DFT results

| compound | symmetry | system | method | result |
|---|---|---|---|---|
| ZnGeO$_2$ | No. 129 | using the SnGeO$_2$ cell parameters | rev-vdW-DF2 | average nearest-neighbor distance 2.013 Å; mean Zn-site bond distance (CN = 4) 1.976 Å |
| aluminum niobate | No. 14 | pressure: 6 GPa | PW91 | mean atomic volume 9.4 Å³ per atom |
| FeCo$_2$NiB$_4$ | No. 38 | under uniaxial strain of +2.4% in the [001] direction, other dimensions fixed | PET-OMat-S (machine-learned potential) | elastic strain energy 6.648 meV per atom; uniaxial stress (+ tensile, − compressive) 10.83 GPa |
| ScYN$_2$ | No. 123 | - | GGA-PBE | single-crystal elastic constant C44 138.4 GPa |